First-principles data

| Crystal | Symmetry | Theory | Unsigned quadrupole coupling constant (QCC) of I [MHz] | Highest pure quadrupole resonance frequency of iodine [MHz] | Electric field gradient Vzz at Br [×10²¹ V/m²] | η of the EFG at Br | Unsigned quadrupole coupling constant (QCC) of Br [MHz] | Highest pure quadrupole resonance frequency of bromine [MHz] |
|---|---|---|---|---|---|---|---|---|
| C4H7BrINS2 | Cc | r2SCAN+rVV10 | 2500 | 750 | 40.8 | 0.07 | 305 | 153 |